Simulation summary

Formula	Symmetry	Case	Functional	Remark	Surface energy [J/m2]
HfTaC	Pnma, No. 62	(001) facet	r2SCAN meta-GGA	-	2.83
orthorhombic LuFeO3	Pnma, No. 62	(100) facet	r2SCAN meta-GGA	-	1.37
SrCuP	P63/mmc, No. 194	(10-12) facet	r2SCAN meta-GGA	-	0.85
CuGaSnS4	I-4, No. 82	(123) facet	r2SCAN meta-GGA	may be polar	0.63
Zr3O	P6322, No. 182	(21-31) facet	r2SCAN meta-GGA	-	1.92
Cu5S4	P63/mmc	(0001) surface	r2SCAN meta-GGA	-	0.18
Ba8Ca8CrMo7F56	P1, No. 1	(02-1) facet	r2SCAN+U	perhaps lowered by a distortion	0.52
Sr2RhTaO6	I4/m	(001) surface	r2SCAN meta-GGA	-	1.42
Ba3AlO5	Pnma, No. 62	(201) facet	r2SCAN meta-GGA	-	0.66
Nb6AuSb	Pm-3, No. 200	(221) facet	r2SCAN meta-GGA	-	2.08
trigonal strontium digermanide	-	(10-11) facet	r2SCAN meta-GGA	-	0.70
Sr4Ca11CdO16	I4/mmm, No. 139	(100) facet	r2SCAN meta-GGA	-	0.68
TiSi26C27	F-43m, No. 216	(110) facet	r2SCAN meta-GGA	may be polar	3.04
Bi4SnTe7	P-3m1, No. 164	(10-13) facet	r2SCAN+rVV10	-	0.44
Na2Nd2PtO6	C2, No. 5	(11-1) facet	r2SCAN meta-GGA	may be polar	1.51
titanium diantimonide (TiSb2)	I4/mcm, No. 140	(211) facet	r2SCAN+rVV10	-	1.18